Computed values

At the DFT (r2SCAN) level, LiBaLuS₃ (space group Cmcm, no. 63) shows a centroid of the occupied S 3p PDOS (E_VBM = 0) of -1.70 eV.
At the r2SCAN+rVV10 level, KPdPS₄ (space group I4/mcm, no. 140) shows a centroid of the occupied S 3p PDOS (E_VBM = 0) of -2.91 eV.